PBE+U gives SrGd2Ta2O9 (Cmc21, #36) a formation energy of -3.61 eV per atom.
r2SCAN meta-GGA predicts that BaPbTiO4 (I4mm, #107) (remark: doubtful) has an electron effective mass of 0.74 electron masses.